Within r²SCAN, Ti₃S₄Se₂ in Cm, monoclinic is found to have a DOS within ~0.2 eV of EF of 0.135 states/eV per atom.

intermetallic W₅Mo in P4/mmm, tetragonal (constrained to the Nb₅Mo lattice) was studied in GGA-PBEsol, where its DOS within ~0.2 eV of EF equals 0.515 states/eV per atom.

HfTiNbSn in P4mm was studied in SOGGA, where its DOS within ~0.2 eV of EF equals 0.690 states/eV per atom and its average Fermi velocity equals 3.809 10⁵ m/s.

ordered TaW₀.₅Mo₀.₅C₂ in P3m1, trigonal (constrained to the Ta₂WMoN₄ lattice) was studied in HSE, where its DOS within ~0.2 eV of EF equals 0.487 states/eV per atom.

Within HSE, intermetallic Mg₂IrCu₃ in R-3m, rhombohedral is found to have a DOS within ~0.2 eV of EF of 0.330 states/eV per atom.

Within HSE, TiCu2Sn in P4/mmm is found to have a DOS within ~0.2 eV of EF of 0.463 states/eV per atom and an average Fermi velocity of 4.758 10⁵ m/s.

intermetallic PdCu₂Ga in P4/mmm, tetragonal was studied in SCAN, where its DOS within ~0.2 eV of EF equals 0.416 states/eV per atom and its average Fermi velocity equals 6.751 10⁵ m/s.

Within r2SCAN+SOC, intermetallic CaFe₂Al₃ in P4/mmm, tetragonal (shear strain of +3.38% between the [110] and [001] directions) is found to have a DOS within ~0.2 eV of EF of 0.504 states/eV per atom, a maximum local spin moment of 2.396 μ_B and a largest orbital moment magnitude on any atom of 0.063 μ_B.

sodium ozonide in P2₁, monoclinic (-0.5% axial strain in the [001] direction) was studied in vdW-DF-C09, where its DOS within ~0.2 eV of EF equals 1.130 states/eV per atom, its energy difference ΔE with respect to the unstrained lattice equals -0.015 meV atom⁻¹ and its uniaxial stress (+ tensile, − compressive) equals -0.031 GPa.

Within AM05, hafnium zirconium oxide (HfZr₂O) in Cmmm, orthorhombic (constrained to the HfTi₂O lattice) is found to have a DOS within ~0.2 eV of EF of 0.386 states/eV per atom and an average Fermi velocity of 5.389 10⁵ m/s.

Within BLYP, intermetallic NiAuCu₂ in R3m, rhombohedral is found to have a DOS within ~0.2 eV of EF of 0.642 states/eV per atom, an average Fermi velocity of 4.709 10⁵ m/s, a degree of spin polarisation around EF of -26.77 % and a maximum local spin moment of 0.222 μ_B.

Within PBEsol+SOC, scandium titanium zinc nitride (Sc₂TiZnN) in P4/mmm, tetragonal is found to have a DOS within ~0.2 eV of EF of 0.507 states/eV per atom.

Within rMS-RPBEl, AgAl4Si in R-3m is found to have a DOS within ~0.2 eV of EF of 0.287 states/eV per atom.

Within r²SCAN, Mo₃TaCN in Cm, monoclinic is found to have a DOS within ~0.2 eV of EF of 0.516 states/eV per atom, a direction-averaged ωp of 4.689 eV and a product of resistivity and electron mean free path, averaged over directions of 10.56 10⁻¹⁶ Ω m².

tungsten ruthenium silicide (WRu₃Si₄) in R3, rhombohedral (shear strain of +0.75% between the [11-20] and [1-100] directions) was studied in r2SCAN+SOC, where its DOS within ~0.2 eV of EF equals 0.521 states/eV per atom, its energy difference ΔE with respect to the unstrained lattice equals 0.288 meV atom⁻¹ and its shear stress equals 0.918 GPa.

Within HSE, Mo3Ru in Pm-3n is found to have a DOS within ~0.2 eV of EF of 0.874 states/eV per atom.